Simulation summary

TaNb2Si3Ge3 (C2, No. 5) / AM05 (remark: doubtful: it includes the strain energy of another functional's geometry) / E_f: -0.5 eV atom⁻¹
TaSn3S5Te3 (P3m1, No. 156) / r²SCAN+D3(BJ) / E_f: -0.3 eV atom⁻¹
TiNiAgAl (F-43m) / HSE / E_f: -0.2 eV atom⁻¹
Ti5Sn (Cmmm, No. 65) / r²SCAN / E_f: -0.2 eV atom⁻¹
TaNb5C3S6 (Cm) / PET-OMat-S (machine-learned potential) (remark: doubtful: it includes the strain energy of another functional's geometry) / E_f: -0.9 eV atom⁻¹
Al2B3N3P2 (R3m, No. 160) / LDA (remark: doubtful: it includes the strain energy of another functional's geometry) / E_f: -0.7 eV atom⁻¹
Mo3Co4Ni5 (P4/mmm, No. 123) / GGA-PBEsol / E_f: 0.0 eV atom⁻¹
MgSb4Te7 (P-3m1, No. 164) / r²SCAN+rVV10 / E_f: -0.3 eV atom⁻¹
Cu2ZnGeTe4 (Aem2, No. 39) / MACE-MPA-0 (machine-learned potential) / E_f: -0.2 eV atom⁻¹
Mg3CdSnO6 (R3m, No. 160) / LDA (remark: doubtful: it includes the strain energy of another functional's geometry) / E_f: -2.1 eV atom⁻¹
ScMnGe (Pnma, No. 62) / r²SCAN+rVV10 (remark: not the ground state; doubtful: it includes the strain energy of another functional's geometry) / E_f: -0.7 eV atom⁻¹
Pt4Ni3PdAu4Al4 (I4mm) / r²SCAN / E_f: -0.5 eV atom⁻¹